Formula; Space group; System; Theory; Au quadrupole splitting [mm/s]; Main component Vzz of the EFG tensor at Au [×10²¹ V/m²]; EFG asymmetry (Au)
AuScSnS3; Cmcm; 197Au Mössbauer effect; DFT-r2SCAN; -4.45; -41.9; 0.03
AuSn; P21/m; 197Au Mössbauer effect; DFT-r2SCAN; 0.81; 7.06; 0.69